Computed values

crystal	symmetry	method	result
monoclinic AuSi	C2/m	r2SCAN	5d orbital population per Au atom (occupied states) 9.6; occupied Au 5d band center relative to the Fermi level -5.39 eV; 3p orbital population per Si atom (occupied states) 2.9; occupied Si 3p band center relative to the Fermi level -4.21 eV
monoclinic Na4Tl3AgO8	C2/m	r2SCAN	conduction-band effective mass 2.00 mₑ
orthorhombic Ni5Rh6Ga	Immm	r2SCAN	total magnetic moment per atom 0.7 μB/atom
SrAg3In	Imma	r2SCAN	average volume per atom 24 A^3/atom
orthorhombic (NO)(BrOF4)	Pnma	r2SCAN+rVV10	distance to the convex hull 89 meV/atom; atomization energy per atom 2.61 eV/atom; density 3.04 g/cm^3
Mg4Ir2GeSi	P-6m2	r2SCAN	zz component of the Ge electric-field-gradient tensor in its principal axis system 18.5 ×10²¹ V/m²; asymmetry parameter of the electric field gradient at Ge 0.00; modulus of the germanium nuclear quadrupole coupling e²Qq/h 87.6 MHz; highest-frequency Ge NQR line 14.6 MHz; zz component of the Si electric-field-gradient tensor in its principal axis system 6.72 ×10²¹ V/m²; asymmetry parameter of the electric field gradient at Si 0.00
monoclinic Ag2In4Ga	C2/m	r2SCAN	DOS at EF 0.37 per eV per atom
monoclinic BiCo2GaS6	P2_1/m	r2SCAN	C46 -3.3 GPa
orthorhombic FeRhIr4	Pmmm	r2SCAN	d(log moment)/d(log volume) 0.95; modulus of hydrostatic compression 312 GPa
hexagonal Nb2Fe3Sn	P6_3/mmc	r2SCAN	4d orbital population per Nb atom (occupied states) 4.4; occupied Nb 4d band center relative to the Fermi level -2.03 eV; 3d orbital population per Fe atom (occupied states) 6.7; occupied Fe 3d band center relative to the Fermi level -2.69 eV; 5s orbital population per Sn atom (occupied states) 1.3; occupied Sn 5s band center relative to the Fermi level -8.79 eV
hexagonal Zr4InGeC2	P-6m2	r2SCAN	bulk elastic modulus 138 GPa
DyTiSi	P4/nmm	r2SCAN	Dy 5d partial density of states at the Fermi level per eV per Dy atom 0.52; Ti 3d partial density of states at the Fermi level per eV per Ti atom 0.52; Si 3p partial density of states at the Fermi level per eV per Si atom 0.099